Calculated properties

- rhombohedral BaIr2Cd (space group R-3m, No. 166): WC DOS within ~0.2 eV of EF 0.722 states/eV per atom